Simulation summary

* Cd2 Mg1 Te4 Zn1 (Pm), Al_Zn defect, 1 in 4: MACE-MPA-0+D3(BJ) (machine-learned potential) substitution energy 0.5 eV
* InGaZnO4 (R3m), Mg substituting for Ga, 1 in 4: r2SCAN meta-GGA (remark: doubtful) substitution energy 0.2 eV
* stannite Cu2HgGeS4, Bi_Cu defect, 1 in 8: TM (remark: doubtful: it includes the strain energy of another functional's geometry) substitution energy 2.7 eV
* B1 Cu1 Hg2 Se4 (I-4), Al_B defect, 1 in 5: HSE06 hybrid DFT substitution energy -2.2 eV